Task: estimate the PBEsol result for the (100) surface plane of tetragonal Cu4Ni4Pd (I4/mmm) (7.6 Å thin film).
Answer: surface energy 2.12 J/m²

Q: What does PBEsol give for the (110) surface plane of tetragonal RuNb2Ta2 (I4/mmm) (9.0 Å thin film)?
A: The mean density of states in a window of roughly ±0.2 eV centred on EF is 0.991 states/eV per atom.

Task: estimate the HSE06 result for a (10-10)-oriented film of SnAs (tin arsenide) (thickness t ≈ 10 Å).
Answer: calculated Eg 0.00 eV

Q: What does LDA give for the (010) surface plane of monoclinic CsHSe (P2_1/m) (11.1 Å thin film) (remark: doubtful: it includes the strain energy of another functional's geometry)?
A: The surface energy is 0.21 J/m².

Q: What does PBEsol give for the (110) surface plane of orthorhombic NiRhMo2 (Pmmm) (8.8 Å thin film)?
A: The surface energy is 2.69 J/m².

Q: What does r2SCAN give for the (110) surface of RuRhAlSi (F-43m) (6.2 Å film)?
A: The average nearest-neighbor distance is 2.495 Å, the vertical distance between the film's topmost and bottommost nuclei is 4.478 Å and the minimum distance between any two atoms is 2.466 Å.

Task: estimate the r2SCAN+rVV10 result for orthorhombic NiMo2W3 (Amm2).
Answer: calculated Eg 0.00 eV

Q: What does LDA give for the (111) surface plane of cubic ReRb2I6 (Fm-3m) (6.5 Å thin film) (remark: not the ground state)?
A: The VBM depth below vacuum is 5.52 eV.